{"compound": "Li2Ce4N4Se3", "space_group": "R3m", "system": "(0001) surface", "method": "r²SCAN+rVV10", "ionization potential (IP) [eV]": 3.9}
{"compound": "BaPbTe₂ (101̄4)", "space_group": "R3̄m, No. 166", "method": "r²SCAN+rVV10", "ionization potential (IP) [eV]": 4.7}
{"compound": "MgBe₂N₂ (101̄1)", "space_group": "P3̄m1, No. 164", "method": "r²SCAN+rVV10", "ionization potential (IP) [eV]": 4.1}
{"compound": "marcasite FeS₂ (101)", "space_group": "Pnnm, No. 58", "system": "NSP calculation", "method": "r²SCAN+rVV10", "ionization potential (IP) [eV]": 5.0}
{"compound": "Rb₂YbI₂Cl₂ (001)", "space_group": "I4/mmm, No. 139", "method": "r²SCAN+rVV10", "ionization potential (IP) [eV]": 2.7}
{"compound": "Ba₂PdSb (311)", "space_group": "Fm3̄m, No. 225", "method": "r2SCAN", "ionization potential (IP) [eV]": 2.1}
{"compound": "HfS3", "space_group": "P21/m", "system": "(001) surface", "method": "r²SCAN+rVV10", "ionization potential (IP) [eV]": 6.2}
{"compound": "TiOBr₂ (001)", "space_group": "C2, No. 5", "method": "r²SCAN+rVV10", "ionization potential (IP) [eV]": 7.0}